[rev-vdW-DF2] solid Ca2(C9H21N2O)2(hmds)2 (C9H21N2O has SMILES CCC([O-])(CN(C)C)CN(C)C), molecular crystal, space group Pbca, 4 formula units per primitive cell, hypothetical packing copied from the Sr analogue: mean Ca-N bond length = 2.547 Å, mean Ca-O bond length = 2.265 Å, mean bridged Ca-Ca distance = 3.626 Å, shortest intermolecular C-H contact = 2.78 Å, shortest intermolecular H-H contact = 2.25 Å, shortest intermolecular C-C contact = 3.45 Å